Calculated properties

| formula | system | method | remark | segregation energy from a substitutional site in bulk Ru (negative if bound) (most stable site) [eV] |
|---|---|---|---|---|
| P at the [1-100](11-24) STGB in hcp Ru (tilt axis [1-100], boundary plane (11-24)) | Γ = 1/0.65 atoms/nm² | RPBE | the same calculation in r2SCAN missed its lab check | -2.13 |